Task: estimate the rev-vdW-DF2 result for Cl(ads) on W(110).
Answer: shortest interfacial Cl–W bond, adsorbate Cl to surface W 2.49 angstrom